According to DFT (r2SCAN), orthorhombic Nd<sub>2</sub>S<sub>3</sub> (Pnma) (at 600 K) has a frequency ω at which the normalized cumulative κ<sub>L</sub> reaches 50% of 49 1/cm and a frequency ω at which the normalized cumulative κ<sub>L</sub> reaches 90% of 127 1/cm.
At the r2SCAN+rVV10 level, hexagonal ordered W<sub>0.75</sub>Mo<sub>0.25</sub>SeS (P-6m2) (at 600 K) shows a frequency ω at which the normalized cumulative κ<sub>L</sub> reaches 50% of 93 1/cm and a frequency ω at which the normalized cumulative κ<sub>L</sub> reaches 90% of 134 1/cm.
According to DFT (r2SCAN), orthorhombic Cu<sub>2</sub>F<sub>6</sub>Rh (Pnnm) (at 300 K) has a frequency ω at which the normalized cumulative κ<sub>L</sub> reaches 50% of 47 1/cm and a frequency ω at which the normalized cumulative κ<sub>L</sub> reaches 90% of 116 1/cm.
At the DFT (r2SCAN) level, triclinic MgO<sub>3</sub>Ti (P-1) (at 600 K) shows a frequency ω at which the normalized cumulative κ<sub>L</sub> reaches 50% of 72 1/cm and a frequency ω at which the normalized cumulative κ<sub>L</sub> reaches 90% of 256 1/cm.
According to DFT (r2SCAN), cubic Mg<sub>6</sub>O<sub>8</sub>Si (Fm-3m) (at 300 K) has a frequency ω at which the normalized cumulative κ<sub>L</sub> reaches 50% of 132 1/cm and a frequency ω at which the normalized cumulative κ<sub>L</sub> reaches 90% of 332 1/cm.
At the DFT (r2SCAN) level, rhombohedral B<sub>2</sub>GaO<sub>6</sub>Sc (R-3) (at 300 K) shows a frequency ω at which the normalized cumulative κ<sub>L</sub> reaches 50% of 111 1/cm and a frequency ω at which the normalized cumulative κ<sub>L</sub> reaches 90% of 267 1/cm.
According to r2SCAN+rVV10, MgCd3Te4 (Amm2) (at 300 K) has a frequency ω at which the normalized cumulative κ<sub>L</sub> reaches 50% of 23 1/cm and a frequency ω at which the normalized cumulative κ<sub>L</sub> reaches 90% of 55 1/cm.
According to r2SCAN+rVV10, rhombohedral Ba<sub>3</sub>LaS<sub>6</sub>Y (R-3c) (at 300 K) has a frequency ω at which the normalized cumulative κ<sub>L</sub> reaches 50% of 37 1/cm and a frequency ω at which the normalized cumulative κ<sub>L</sub> reaches 90% of 132 1/cm.
At the r2SCAN+rVV10 level, orthorhombic Ge<sub>2</sub>S<sub>3</sub> (Pnma) (at 600 K) shows a frequency ω at which the normalized cumulative κ<sub>L</sub> reaches 50% of 60 1/cm and a frequency ω at which the normalized cumulative κ<sub>L</sub> reaches 90% of 148 1/cm.
At the DFT (r2SCAN) level, triclinic AlPS<sub>3</sub>Se (P1) (at 600 K) shows a frequency ω at which the normalized cumulative κ<sub>L</sub> reaches 50% of 47 1/cm and a frequency ω at which the normalized cumulative κ<sub>L</sub> reaches 90% of 136 1/cm.
At the DFT (r2SCAN) level, cubic AlCoFeTi (F-43m) (at 300 K) shows a frequency ω at which the normalized cumulative κ<sub>L</sub> reaches 50% of 184 1/cm and a frequency ω at which the normalized cumulative κ<sub>L</sub> reaches 90% of 273 1/cm.
At the r2SCAN+rVV10 level, tetragonal SeTa<sub>2</sub> (P4/nmm) (at 600 K) shows a frequency ω at which the normalized cumulative κ<sub>L</sub> reaches 50% of 73 1/cm and a frequency ω at which the normalized cumulative κ<sub>L</sub> reaches 90% of 148 1/cm.